Calculated properties

| Compound | Case | Theory | Remark | Monolayer thickness (top atom of the uncoated surface to top atom of the molecules, excluding H) [angstrom] |
|---|---|---|---|---|
| uncoated RuAl(110) substrate | ordered monolayer of the alkyne C10H18 (R-C≡CH → RCC* + ½ H2, R = octyl), areal density 3.19 nm⁻², 2-molecule supercell | rev-vdW-DF2 | this kind of calculation missed its lab check; r2SCAN+rVV10's magnetism here may be an artefact | 7.7 |
| pristine W(110) | ordered monolayer of the carboxylic acid C8H8O2 (R-COOH → RCOO* + ½ H2, R = benzyl), areal density 4.04 nm⁻², 2-molecule supercell | rev-vdW-DF2 | this kind of calculation missed its lab check | 6.8 |
| pristine Al(111) | ordered monolayer of the thiol C12H10S (R-SH → RS* + ½ H2, R = biphenyl-4-yl), areal density 3.63 nm⁻², 1-molecule supercell | rev-vdW-DF2 | this kind of calculation missed its lab check | 8.4 |
| bare anatase TiO2(101) | ordered monolayer of the carboxylic acid C8H8O2 (R-COOH → RCOO* + H*, R = benzyl, H* on a surface anion), 2.58 molecules per nm², 1 per cell | rev-vdW-DF2 | this kind of calculation missed its lab check | 4.5 |
| pristine Co(0001) | ordered monolayer of the alcohol C12H26O (R-OH → RO* + ½ H2, R = dodecyl), areal density 3.81 nm⁻², 1-molecule supercell | rev-vdW-DF2 | this kind of calculation missed its lab check | 12.3 |
| bare Ag(111) | ordered monolayer of the phosphonic acid C6H6F9O3P (R-PO(OH)2 → RPO3H* + ½ H2, R = 1H,1H,2H,2H-perfluorohexyl), 2.78 molecules per nm², 1 per cell | rev-vdW-DF2 | this kind of calculation missed its lab check | 9.3 |
| bare Mo(110) | ordered monolayer of the phosphonic acid C11H26NO3P (R-PO(OH)2 → RPO3H* + ½ H2, R = 11-aminoundecyl), 3.58 molecules per nm², 1 per cell | rev-vdW-DF2 | this kind of calculation missed its lab check | 12.2 |
| pristine Re(0001) | ordered monolayer of the phosphonic acid C6H7O3P (R-PO(OH)2 → RPO3H* + ½ H2, R = phenyl), areal density 5.08 nm⁻², 2-molecule supercell | rev-vdW-DF2 | this kind of calculation missed its lab check | 7.3 |